Calculations on the reaction HCOOH* → CHOH* + O* on Ni(111) with RPBE//rev-vdW-DF2 (remark: not checked against measurements) yield a reaction energy with each species adsorbed separately of 0.46 eV.
With PBEsol, we obtain for perovskite-type SrTiO3 in which magnesium replaces 1 of the strontium atoms in 4 formula units (stress-free, space group Pm, pseudocubic axes a ≤ b ≤ c) (remark: not checked against measurements; omits the quantum motion that keeps real SrTiO3 non-polar; includes local shifts around the defects) a polar displacement parallel to a averaged over titanium sites of 0.066 Å, an average polar displacement of Ti along b of 0.000 Å and a site-averaged Ti polar displacement δ_c of 0.220 Å.